| formula | space group | system | method | remark | result |
|---|---|---|---|---|---|
| α-quartz silicon dioxide | #154 | Sn_Si-P_Si pair, charge 0, spin 1/2, about C1 symmetry, nucleus: O with 1 Si at 1.60 Å and 1 Sn at 2.02 Å, 2.02 Å from the atom with the most spin | r2SCAN on HSE06 geometries | - | quadrupolar coupling constant χ of oxygen-17 3.88 MHz; atomic spin population (Voronoi partitioning) 0.184 electrons |
| reaction NiCp(NO)* → Ni(NO)* + (Cp)* on Al/Ni-terminated NiAl(110) precovered with 12.8 Al per nm² | - | supercell area of 0.94 nm² | harmonic transition-state theory on r2SCAN+rVV10//rev-vdW-DF2 | the same calculation in rev-vdW-DF2 missed its lab check on clean surfaces' barriers; the surface itself rearranges; may be too fast, as any rise to the separated fragments isn't counted | log10 of the forward rate constant in s⁻¹ at 200 °C 12.5; log10 of the forward rate constant in s⁻¹ at 300 °C 12.5; log10 of the forward rate constant in s⁻¹ at 400 °C 12.6; log₁₀ of the surface reaction probability per collision from the gas phase at 300 °C 0.0 |
| PtSSe (Se-Pt-S from the top) on HfS2 in the AbC BcA stacking | - | stacking order: bottom → top, anions: uppercase, in-plane lattices: strained to match | optB86b-vdW | not checked against measurements | VBM relative to the vacuum level above -5.550 eV; CBM energy referenced to the top-surface vacuum level -4.617 eV |
| wurtzite AlN | P63mc | Mg on Al's site next to interstitial H, charge +1, spin 1/2, about Cs symmetry, nucleus: Mg with 4 N at 1.98 to 2.23 Å, part of the defect, 2.23 Å from the atom with the most spin | PBEsol on HSE06 geometries | the isotropic part lacks core polarization | ²⁵Mg isotropic hyperfine coupling constant 4.38 MHz; anisotropic ²⁵Mg hyperfine coupling constant b (A∥ = a + 2b) -1.11 MHz |
| polar orthorhombic (Pca21) ZrO2 with Ga on 6.25% of the cation sites and compensating vacancies on 1.56% of the O sites | - | clamped to the polar phase's (001) plane at -1% biaxial strain, in its own lowest orientation, one quasi-random Zr30Ga2O63 cell | DFT-LDA | not checked against measurements | energy relative to the polar orthorhombic Pca2_1 film 0.0 meV per formula unit |
| HI on Si/Ti-terminated Ti5Si3(0001) | - | - | r2SCAN+rVV10//rev-vdW-DF2 | the same calculation in rev-vdW-DF2 missed its lab check on binding energies; run without spin, with rev-vdW-DF2's change with spin added; the program warned about an electronic state; some starts fell apart, so it may be short-lived | ΔG of adsorption at 200 °C and a pressure of 10 Pa, harmonic adsorbate model 0.21 eV; ΔG of adsorption at 300 °C and a pressure of 10 Pa, harmonic adsorbate model 0.43 eV; ΔG of adsorption at 400 °C and a pressure of 10 Pa, harmonic adsorbate model 0.65 eV |
| gas-phase reaction AlHCl2 + H2 → AlH2Cl + HCl | - | - | CCSD(T)//ωB97X-D3(BJ) | the same calculation in ωB97M-V missed its lab check on activation energies; the saddle lies below the separated products | activation enthalpy ΔH‡ at 298 K for the singlet pathway from isolated reactants 144.7 kJ mol⁻¹ |
| gaseous SiI3N(CH3)2 | - | - | ωB97X-D3(BJ) | - | electric dipole moment 2.27 D |
| Pca2_1 Hf0.5Zr0.5O2 (011) slab in vacuum (8 cation layers) | - | polarization along c, alternating Hf and Zr planes, 3 O replaced by NH per 37 Å² cell on each surface | r2SCAN on r2SCAN+rVV10 geometries | not checked against measurements; includes the effect of the field from its faces' net charge; the bare film is only metastable; it may have no barrier to the lower form; only metastable | E_sub per O replaced by NH (referenced to the clean slab, NH3 consumed, H2O formed, negative if favored) 1.015 eV |
| reaction CoCp2* + O* → Co(Cp)* + cyclo[CH(O)CHCHCHCH]* on Co(0001) | - | - | optB88-vdW//rev-vdW-DF2 | this method puts whole depositions too far uphill | reaction energy for separately adsorbed reactants and products -0.29 eV |
| beta-Si3N4 | P63/m | Tc on Si's site, net spin 1 μB at charge -2 and 0 μB at charge -3, in a metastable form at charge -2 | DD-r2SCAN | one charge is never the lowest (negative U); such values missed their lab check | emission FWHM at 0 K for electron capture in charge state -2 0.52 eV; full width at half maximum of the emission band at 0 K for hole capture at charge -3 0.53 eV |
| the aqueous equilibrium [Ag(C2O4)(H2O)2]⁻ ⇌ [Ag(C2O4)(OH)]²⁻ + H2O + H⁺ | - | ligand, in any protonation state: oxalate | ωB97M-V/C-PCM//B3LYP-D4 with no outer waters and a literature proton hydration energy | the same calculation in ωB97M-V/SMD missed its lab check | pK_a at 25 °C 13.2 |